1. AuCu3-type YPt$_3$, (111) face: RPA, on RPBE's structures adsorption energy of H in the RPA -0.73 eV, adsorption energy of CO in the RPA -1.56 eV, adsorption energy of H less that of CO in the RPA 0.83 eV
2. PrPdAu in C2/m, (001) surface: RPA, on RPBE's structures adsorption energy of H in the RPA -0.09 eV, adsorption energy of CO in the RPA -0.34 eV, adsorption energy of H less that of CO in the RPA 0.26 eV
3. Pt$_3$Bi$_2$S$_2$ in I2$_1$3, cubic, (110) face: RPA, on RPBE's structures adsorption energy of H in the RPA -0.64 eV, adsorption energy of CO in the RPA -1.72 eV, adsorption energy of H less that of CO in the RPA 1.08 eV
4. L10 MnPd in P4/mmm, (101) surface: RPA, on RPBE's structures adsorption energy of H in the RPA -0.22 eV
5. osbornite (titanium nitride), (100) face, sites: 1: RPA, on RPBE's structures adsorption energy of H in the RPA 0.29 eV, adsorption energy of N in the RPA 1.42 eV, adsorption energy of H less that of N in the RPA -1.13 eV
6. CuGePS in R3m, (11-20) surface, sites: 1: RPA, on RPBE's structures adsorption energy of H in the RPA -0.14 eV
7. Sr$_3$Rh$_8$B$_6$ in Fmmm, orthorhombic, (001) face: RPA, on RPBE's structures adsorption energy of H in the RPA -0.79 eV
8. Ru$_2$B$_3$ in P6$_3$/mmc, hexagonal, (0001) face, sites: 1: RPA, on RPBE's structures adsorption energy of H in the RPA -0.99 eV, adsorption energy of CO in the RPA -1.31 eV, adsorption energy of H less that of CO in the RPA 0.32 eV
9. MnPd$_3$Ge$_2$ in Pnma, orthorhombic, (001) face: RPA, on RPBE's structures adsorption energy of H in the RPA -0.24 eV
10. Sc$_2$NbNi$_9$ in P4/mmm, tetragonal, (001) face, sites: 1: RPA, on RPBE's structures adsorption energy of H in the RPA -0.93 eV, adsorption energy of CO in the RPA -1.90 eV, adsorption energy of H less that of CO in the RPA 0.97 eV
11. Pt5ZnAs in P4/mmm, (001) surface: RPA, on RPBE's structures adsorption energy of H in the RPA -0.41 eV, adsorption energy of CO in the RPA -1.10 eV, adsorption energy of H less that of CO in the RPA 0.69 eV
12. TiMoB$_2$ in Amm2, orthorhombic, (001) face, sites: 1: RPA, on RPBE's structures adsorption energy of H in the RPA -0.59 eV, adsorption energy of CO in the RPA -3.36 eV, adsorption energy of H less that of CO in the RPA 2.77 eV
13. SrYPd2 in Amm2, (001) surface, sites: 2: RPA, on RPBE's structures adsorption energy of H in the RPA -0.25 eV, adsorption energy of CO in the RPA -0.88 eV, adsorption energy of H less that of CO in the RPA 0.63 eV
14. ZrRhCu2 in I4/mmm, (112) surface: RPA, on RPBE's structures adsorption energy of H in the RPA -0.60 eV
15. IrPd$_2$Be$_3$ in P4/mmm, tetragonal, (001) face: RPA, on RPBE's structures adsorption energy of H in the RPA -0.18 eV, adsorption energy of CO in the RPA -0.98 eV, adsorption energy of H less that of CO in the RPA 0.79 eV
16. Ti$_3$AlO in Pm$\bar{3}$m, cubic, (100) face, sites: 1: RPA, on RPBE's structures adsorption energy of H in the RPA -0.40 eV